DFT results

Formula, Case, Theory, Remark, Bader charge of the attacked C [e], Bader charge of the double bond's other C [e], Bader charge of the molecule's Br [e], Bader charge of the transferred H [e]
C₉₆H₅₄ model of a-C:H at 36 at% H, "reaction C=C + HBr → C(Br)-CH of one molecule with one C=C bond, at one 1.32 Å bond picked as typical, with the attacked C bonded to 3 C, and the double bond's other C to 3 C at angles of 116° and 126° to the bond, at the transition state", r²SCAN+rVV10, the glass is a bond-switching model, 0.00, 0.00, -0.21, 0.07